First-principles data

compound  space group  case  theory  result
Sr2ZrTiO6  I4/m  -  SevenNet-l3i5 (machine-learned potential)  cell volume per atom 13.3 A^3/atom
Au3Ag2Sn  C2/m  -1.5% biaxial strain in the (001) plane, other dimensions held  GGA-PBEsol  density of states N(E) averaged over approximately E_F ± 0.2 eV 0.218 states/eV per atom; E_strain 8.211 meV/atom; average in-plane stress (tensile positive) -5.155 GPa